dissociation of ZrFCl₃ into ZrFCl₂ and Cl in the gas phase by PBE0-D3(BJ)//ωB97X-D3(BJ) (remark: not checked against measurements) → D_0 4.91 eV
amorphous In-Ga mixed oxide with a molar In-to-Ga ratio of 2:1, O atom (bonded to 3 In at 2.06 to 2.17 Å), defect-free, melt-quenched sample 2 by r²SCAN with semicore states (remark: such values missed their lab check; a learned potential made the glass) → ¹⁷O quadrupole coupling constant (C_Q) 4.30 MHz
Fe₂(CO)₆(S₂)(s), molecular crystal, SG P1̄, 2 f.u./primitive cell by rev-vdW-DF2 → calculated density 2.141 g/cm³, wavenumber of the softest optical mode at Γ 28 cm^-1
rutile tin dioxide, Mo substituting for Sn, defect charge +2, conc. 1E20 cm-3, w/o free-carrier scattering, directional avg. by HSE06 (partly with r²SCAN force constants) + T-matrix and Boltzmann transport (remark: the same calculation in r2SCAN missed its lab check on dopants that give free carriers; the defect's scattering is probably a little low; the change in the bonds probably reaches beyond the atoms calculated) → lattice contribution to the thermal conductivity at 200 K 48.0 W/m·K, lattice contribution to the thermal conductivity at 400 K 25.3 W/m·K, lattice contribution to the thermal conductivity at 600 K 17.3 W/m·K
a 4-atom Sn cluster on bare TiN(111), ending in Ti, unreacted with the surface by PBEsol (remark: the same calculation in r2SCAN+rVV10 missed its lab check; includes a change of the slab's own moment; the slab's magnetism may be an artefact) → energy of the heaped or upright form less the flat-lying form 0.88 eV
the gas-phase reaction SiCl3(SH) → SiCl3 + SH by PBE0-D3(BJ) (remark: not checked against measurements) → bond dissociation enthalpy, ΔH_298 363.6 kJ mol⁻¹, entropy of reaction at 298 K and 1 bar 150 J/(mol K)
two-atom system of uncharged Cd and W in free space, lowest electronic state found, positive when W carries the partial positive charge by scalar-relativistic r²SCAN → electric dipole moment at an internuclear distance of 2.6 Å 0.30 D
In-substituted Pbca ZrO₂ (antipolar orthorhombic), In/(all cations) = 12.5%, compensating O vacancy site fraction = 3.12%, stress-free, Zr₂₈In₄O₆₂ SQS supercell, one configuration by HSE06 on r²SCAN+rVV10 geometries (remark: not checked against measurements) → calculated band gap Eg (counting any defect levels) 5.2 eV
Ir(111)-(2×2) with 0.25 ML of O in fcc sites, N atom (bonded to 2 C and Hf; N-C 1.36 to 1.46 Å, N-Hf 2.18 Å; one of 2 alike) of intact adsorbed HfCp(NMe2)3, surface coverage 0.98 nm⁻² by RPBE ΔSCF on r²SCAN+rVV10 geometries (remark: not checked against measurements) → shift in nitrogen 1s binding energy from that of nitrogen bonded to 2 C and Hf in cyclopentadienyltris(dimethylamido)hafnium vapour, on adding the work function of the surface without the adsorbate 0.03 eV
clean (0001) surface of ruthenium, reaction HfCl4 → HfCl3* + Cl* at a full inhibitor layer of methanesulfonic acid (bound by MeSO3H → CH3SO3* + ½ H2; 5.7 per nm²), slab cell with a surface area of 1.57 nm² by r²SCAN+rVV10 (remark: includes a rearrangement of the surface; the inhibitors move aside, over an unknown barrier) → length of the reacting Hf–Cl bond in the transition-state structure 2.54 Å, length of the reacting Cl–Ru bond in the transition-state structure 3.22 Å
gas-phase reaction Si(SiCl₃)Cl⁻ → SiCl + SiCl₃⁻ by ωB97M-V//ωB97X-D3(BJ) (remark: not checked against measurements) → energy change on dissociation at 0 K 1.83 eV
Si(111) with a single hydrogen atom chemisorbed on each first-layer silicon atom, etch step (*Si)3Si• + CHF3(g) → (*Si)3SiF + CHF2(g) (the dangling bond taking F from CHF3), 1.15 nm² slab model by r²SCAN+rVV10 (remark: not checked against measurements) → binding energy of the reactant to the surface (negative if bound) -0.15 eV, ΔE (separated reactants → separated products) -0.38 eV, reaction energy before product desorption (relative to isolated reactants) -0.53 eV, E_des of the gaseous product 0.16 eV
Cu(111) with adsorbed POCl₃ and no other surface species or termination layer, molecular adsorption, coverage 1.14 nm⁻² by r²SCAN+rVV10 (remark: at best metastable, as a reacted form is lower in r2SCAN+rVV10) → Q_Bader(adsorbate), net -0.05 e, work function shift upon adsorption -1.19 eV
YAu₂ in I4/mmm by RPBE (remark: not checked against measurements) → spin-summed Fermi surface area 19.0 Å⁻², average Fermi velocity 7.34 ×10⁵ m/s, density of states at the Fermi level 0.388 states/(eV atom)
Si₃N₄ film on the Si(111) substrate, N atom (bonded to 3 Si at 1.80 to 1.88 Å; 1.0 Å into the amorphous Si3N4 from the interface) in a stack by PBEsol ΔSCF on HSE06 geometries (remark: atoms' shifts narrowly missed their lab check; one small model of the interface) → N 1s core-electron binding energy shift (ΔCEBE), with the a-Si₃N₄ interior average set to zero -0.04 eV, initial-state shift ΔEB of the N 1s level relative to its mean in the interior of the amorphous Si₃N₄ 0.80 eV, ΔBE(N 1s) from final-state screening (vs. a-Si₃N₄ interior average) -0.84 eV
HfSiO4 in I41/amd, N on O's site, charge +2, spin 1/2, about C1 symmetry, nucleus: Si with 4 O at 1.60 to 1.77 Å, 2.57 Å from the atom with the most spin by DD-PBE0 on HSE06 geometries (remark: a lower, rearranged state exists; the isotropic part lacks core polarization) → ²⁹Si isotropic hyperfine coupling constant -23.7 MHz, anisotropic HF interaction constant b for ²⁹Si (defined by A∥ = a + 2b) -3.47 MHz